According to PBEsol on rescaled r2SCAN geometries, a free-standing 0.2 nm thick (010) film of Ru2Si (Pnma) (1 atomic layer) (remark: this method missed its lab check on elements' work functions) has a work function Φ of 5.23 eV.

According to transition-state theory on r2SCAN+rVV10, the reaction N-Ti(C5H5)(NMe2)2* + NH3 → N-Ti(C5H5)(NH2)(NMe2)* + HNMe2 (co-reactant's ligand exchange; following N-H* + TiCp(NMe2)3 → N-Ti(C5H5)(NMe2)2* + HNMe2; the grafted Ti is bonded to one N of the surface) on TiN(111), with a full layer of NH in the places of the next N (slab model with a 0.93 nm² lateral cell) (remark: this method missed its lab check on barriers; a higher saddle may lie on the way) has a log10 r (r in s⁻¹ per free site), from the gas phase at 1 Torr and 100 °C of -6.3, a log10 r (r in s⁻¹ per free site), from the gas phase at 1 Torr and 200 °C of -4.4, a log10 r (r in s⁻¹ per free site), from the gas phase at 1 Torr and 300 °C of -3.2, a log10 r (r in s⁻¹ per free site), from the gas phase at 1 Torr and 400 °C of -2.3, a log10 k_ads→TS (k in s⁻¹) at 100 °C of -2.6 and a log10 k_ads→TS (k in s⁻¹) at 200 °C of 0.3.

According to DD-RSH-CAM, Ge on S's site in galena (PbS) (Fm-3m) (remark: a lower state may be missing; a further charge may be stable; this method missed its lab check) has a lowest stable charge state q of -2 e.

At the DFT-r2SCAN level, interstitial C at the threading screw (c-type) dislocation in AlN (P63mc) (b = [0001], u = [0001], lowest-energy core of those found, linear defect density 1/(10.0 Å)) (remark: this method missed its lab check in Si; the core shifts or is rebuilt, so it depends on the defects' spacing) shows a segregation energy to the dislocation with E_F at VBM + 1.18 eV, sign chosen so that positive means attraction of 6.04 eV and a segregation energy to the dislocation with E_F at VBM + 3.33 eV, sign chosen so that positive means attraction of 6.36 eV.